Calculations on rocksalt yttrium monoarsenide with PBE yield a near-Fermi-level density of states (DOS, window half-width ≈ 0.2 eV) of 0.111 states/eV per atom, an intraband plasma frequency ω_p (isotropic average) of 2.271 eV and a bulk resistivity × MFP, directional mean of 65.47 10⁻¹⁶ Ω m². Calculations on tetragonal HfZrC2 [No. 123] with PBE yield a near-Fermi-level density of states (DOS, window half-width ≈ 0.2 eV) of 0.140 states/eV per atom.